K4ThO4 (C2/m), point defect Th_K[0] (4-fold site), 27-atom supercell, elemental reference states
functional: DFT-PBEsol
remark: doubtful: the cell isn't fully relaxed
formation enthalpy: -2.72 eV

La7Bi3N2 (I4/mmm), point defect V_La[0] (site 3 of 3), 24-atom supercell, elemental reference states
functional: DFT-HSE06
remark: doubtful: it includes the strain energy of another functional's geometry
formation enthalpy: 1.29 eV

TaRuGe (P-6m2), point defect V_Ge[0], 36-atom supercell, elemental reference states
functional: DFT-r2SCAN
formation enthalpy: 2.78 eV

Mg3Rh3Bi (R-3m), point defect V_Bi[0], 28-atom supercell, elemental reference states
functional: revTPSS
remark: doubtful: it includes the strain energy of another functional's geometry
formation enthalpy: 2.89 eV

RbGeVCl6 (P312), point defect Cl_i[0], 27-atom supercell, elemental reference states
functional: PET-OMat-S (machine-learned potential)
formation enthalpy: -0.80 eV

Ca3Au4Ge2 (C2/m), neutral Ge vacancy, 36-atom cell, from the pure elements
functional: DFT-HSE06
remark: doubtful: it includes the strain energy of another functional's geometry
formation enthalpy: 1.06 eV

Sr2Ir3PtGa4 (P-4m2), neutral Pt-on-Ir antisite (4-fold site), 30-atom cell, from the pure elements
functional: DFT-r2SCAN
formation enthalpy: -0.65 eV

RbNaHgF6 (P312), point defect V_F[0], 27-atom supercell, elemental reference states
functional: DFT-HSE06
remark: doubtful: it includes the strain energy of another functional's geometry
formation enthalpy: -1.41 eV

Sn5Ge3Si4 (P1), neutral Ge vacancy (next to 1 Ge, 2 Si and 1 Sn), 24-atom cell, from the pure elements
functional: AM05
remark: doubtful: it includes the strain energy of another functional's geometry
formation enthalpy: 1.29 eV

AgMnInTe3 (P1), neutral Ag vacancy, 36-atom cell, from the pure elements
functional: PET-OMat-S (machine-learned potential)
formation enthalpy: 0.44 eV

AuAg2GeSe4 (I-4), point defect He_i[0], 32-atom supercell, elemental reference states
functional: DFT-r2SCAN
formation enthalpy: 0.53 eV

LaCu3Ga4 (P4/mmm), point defect Cu_Ga[0], 32-atom supercell, elemental reference states
functional: r2SCAN+rVV10+SOC
remark: doubtful: it includes the strain energy of another functional's geometry
formation enthalpy: 0.83 eV